At the r2SCAN+rVV10 level, the reaction S(surface) + H2O(g) → O(surface) + H2S(g) on ML-MoS2 with a substitutional O density of 11.5 nm⁻² on S sites (lateral cell area of 1.40 nm²) (remark: not checked against measurements) shows a mean reaction energy (from zero up to this coverage) of 1.42 eV and a mean reaction energy (from 8.6 per nm² up to this coverage) of 1.69 eV.
At the r2SCAN+rVV10 level, a surface Mo atom (bonded to 10 Mo, and to O of the adsorbate; 0.1 Å above the adsorbate-free surface's top heavy atom; one of 3 alike) beside reacted MoO2Cl2 (split into ClMo (on Mo), 2 × O (on Mo) and Cl (on Mo)) on clean Mo(110) (adsorbed at an areal density of 0.89/nm²) (remark: other products may be lower) shows a shortest bond length Mo-Mo of 2.60 Å, a longest bond length Mo-Mo of 3.19 Å and a bond length Mo-O (to the adsorbate) of 2.15 Å.
At the r2SCAN on r2SCAN+rVV10 geometries level, the adsorbed product of the step O-SiH2I* + H2O → O-SiH2(OH)* + HI (earlier: SiH2I2 binds at O-H and loses I as HI) on α-cristobalite SiO2(101) surface with 4.9 single silanol groups per nm² (adsorbed at an areal density of 0.61/nm²) (remark: the product may have lower forms) shows a shift of the vacuum level by the adsorbate (relative to the adsorbate-free surface) of -0.08 eV.
At the HISS level, V_Ga–H_i in indium gallium zinc oxide (InGaZnO4) (P2/m, no. 10) (cation-ordered structure, total magnetic moment 1 μB for q = +1 and 0 μB for q = 0) (remark: one charge is never the lowest (negative U); from an extrapolated curve; such barriers missed their lab check, and real ones can be far lower) shows a classical capture barrier from the configuration-coordinate curves (hole capture at charge 0) of 0.04 eV.
According to PBEsol, the band of the antisymmetric Mo-F stretch of F bonded to Mo (mixed with the bend of OH bonded to two Al; the lower in wavenumber of 2 such; one mode per cell) at the reacting site after the step O-H* + MoF6 → O-MoF5* + HF on hydroxylated α-Al2O3(0001) surface with 15.3 bridging OH groups per nm² (lateral cell size 1.4 nm²) (remark: not checked against measurements; the product may have lower forms; less sure, as it couples to atoms that were held) has an infrared intensity (per cell, field normal to the surface) of 12 km/mol.
At the DD-RSH-CAM level, interstitial Cu in monoclinic HfO2 (P21/c) (remark: a lower state may be missing; less sure for a partly filled d or f shell; this method missed its lab check) shows a transition level above valence band (+3/+2) of 0.50 eV, a transition level below conduction band (+3/+2) of 6.28 eV, a transition level above valence band (+2/+1) of 3.84 eV, a transition level below conduction band (+2/+1) of 2.94 eV, a transition level above valence band (+1/-1) of 5.69 eV and a transition level below conduction band (+1/-1) of 1.09 eV.
At the r2SCAN+rVV10 level, an isolated slab with 4 metal-atom layers built from bulk ferroelectric Pca21 Hf0.5Zr0.5O2 in the (010) orientation (polar axis c, Hf and Zr in alternate planes, in-plane lattice relaxed, with areas as cut, bare) (remark: not checked against measurements; the k-mesh can miss a band edge) shows an electron affinity (from the bulk band edge, mean of both faces) of 3.30 eV.
At the RPBE ΔSCF on r2SCAN+rVV10 geometries level, an O atom (bonded to C, and to Al of the surface; one of 2 alike) of intact adsorbed Mo(CO)6 on clean NiAl(110) slab (adsorbed at an areal density of 1.08/nm²) (remark: its lab check passed, but had no case like this; at best metastable, as a reacted form is lower) shows a core-level O 1s binding energy (from the Fermi level, calibrated to one measured line) of 531.63 eV.